At the ωB97M-V/SMD//B3LYP-D4 level, the reaction intermediate for Ge–O bond cleavage by Cl⁻ in Ge(OH)3-OGe(OH)3 (GeO2 cluster model) in aqueous solution (3 further explicit waters, etchant at 1 mol/L, associative path; at this point: adduct) shows a bond order (Wiberg) of the Ge–O linkage to the departing fragment of 0.61, a central Ge atomic charge (IAO) of 1.64 e, a partial charge on the leaving oxygen from intrinsic atomic orbital analysis of -0.94 e and a WBI(Ge–Cl, new bond) of 0.44.
At the harmonic transition-state theory on RPBE//rev-vdW-DF2 level, MoO(NH3)Cl* → MoOCl* + NH3* on the Mo/N-terminated β-Mo2N(001) surface (remark: the program warned about an electronic state) shows a base-10 logarithm of the per-site reverse rate constant in s⁻¹ at 300 °C and unit coverages of 7.0.
At the transition-state theory on r2SCAN+rVV10 level, MoCl5 adsorbed on a full inhibitor layer of benzaldehyde (bound by benzaldehyde → C7H5O* + ½ H2; 2.0 per nm²), less one molecule per cell, on W(110) (clean surface) (1.48 nm² cell) (remark: not checked against measurements; with estimated vibrations) shows an Arrhenius parameter Ea of molecular desorption at 400 °C of 6.67 eV, a lg(A/s⁻¹) for desorption of the undissociated molecule, T = 400 °C of 18.7, a 250 °C rate constant for desorption as the intact molecule, as log10(k/s⁻¹) of -45.6, a 400 °C rate constant for desorption as the intact molecule, as log10(k/s⁻¹) of -31.3 and a 550 °C rate constant for desorption as the intact molecule, as log10(k/s⁻¹) of -22.2.
At the transition-state theory on HSE06//r2SCAN+rVV10 with r2SCAN+rVV10's prefactor level, one In atom adsorbed on Si(111) with each topmost Si atom capped by a single H (remark: the same calculation in r2SCAN+rVV10 missed its lab check on barriers; a lower site between the capping atoms may have been missed; the program warned about an electronic state; only a scale, as the barrier is under 3 kT) shows a jump rate per path along the easiest diffusion direction at 250 °C of 6e+10 s⁻¹ and a jump rate per path along the easiest diffusion direction at 400 °C of 1.1e+11 s⁻¹.
At the r2SCAN + Landauer transport level, P at the Σ5 (210)[001] symmetric tilt grain boundary in fcc Rh (interstitial, 1.24 solute atoms per nm²) (remark: this method missed its lab check on pure metals' clean boundaries; may not be converged) shows a ΔγGB (specific resistance change from the clean GB) of 0.016 fΩ m², a resistance-area product of 0.325 fΩ m², a mean electron reflection probability of 43.4 % and an area-normalized Landauer conductance of 1.333 ×10¹⁵ S/m².
At the r2SCAN level, Co diffusion via vacancies in hexagonal AlCV2 (P6_3/mmc) (on Al's site, paired with a vacancy of Al) (remark: this method missed its lab check) shows an Ea for diffusion at constant cv of 1.09 eV.
According to optB88-vdW//rev-vdW-DF2, the reaction Ta(C2H4)(CH3)3Cl* → Ta(CH3)3Cl* + C2H4* on Al-terminated Al3Ta(110) (remark: this method puts whole depositions too far uphill) has a reaction energy relative to isolated adsorbed species, without coadsorbate interactions of -0.60 eV.
According to r2SCAN+rVV10, the reaction Zr* + F* + SiI4(g) → ZrI* + SiFI3(g) at a top Zr atom (originally bonded to 6 F) on (100)-oriented β-ZrF4 surface (1.54 nm² cell) (remark: not checked against measurements) has a ligand uptake energy (negative = exothermic) of -0.20 eV.
At the r2SCAN level, Te on the O site in monoclinic Ga2O3 (on the O site with 4 Ga neighbours at a mean 2.01 Å, net spin 0 μB at charge +6 and 1 μB at charge +5, in a metastable form at charge +5) (remark: it has rearranged away from the named sites; the same atoms are lower as another defect; one charge is never the lowest (negative U); an unsure charge correction; the host also self-traps holes; from an extrapolated curve; such barriers missed their lab check, and real ones can be far lower) shows a Marcus barrier for hole capture in charge state +5 of 0.07 eV.
According to PW6B95-D3(BJ)//ωB97X-D3(BJ), the gas-phase reaction MoO2Br2 + Si(OCH3)(OSiH3)3 → MoO2(OSi(OSiH3)3)Br + CH3Br (second reactant: a molecular model of a methoxy group; surface modeled: silica) (remark: not checked against measurements) has an enthalpic barrier at 298 K from infinitely separated reactants along the singlet reaction path of 174.6 kJ mol⁻¹.
At the transition-state theory with Eckart tunneling on r2SCAN-D4//ωB97X-D3(BJ) level, the gas-phase reaction Hf(CH3O)3Cp + C6H5OH → Hf(OC6H5)(CH3O)2Cp + CH3OH (second reactant: a molecular model of a phenolic hydroxyl; surface modeled: an oxidised carbon mask, or a resist) (remark: not checked against measurements; overstated, as the saddle lies below the reactants) shows a log₁₀ of the rate coefficient in cm³ molecule⁻¹ s⁻¹ at 100 °C in the high-pressure limit of -13.6, a log₁₀ of the rate coefficient in cm³ molecule⁻¹ s⁻¹ at 200 °C in the high-pressure limit of -14.3, a log₁₀ of the rate coefficient in cm³ molecule⁻¹ s⁻¹ at 300 °C in the high-pressure limit of -14.7 and a log₁₀ of the rate coefficient in cm³ molecule⁻¹ s⁻¹ at 400 °C in the high-pressure limit of -14.9.
At the scalar-relativistic CCSD(T) level, a neutral F atom interacting with a neutral V atom in vacuum (lowest electronic state found, head-on collision, by centre-of-mass energy) (remark: not checked against measurements; less sure, as one determinant describes the pair poorly) shows a distance of closest approach at 3000 eV of 0.2367 Å.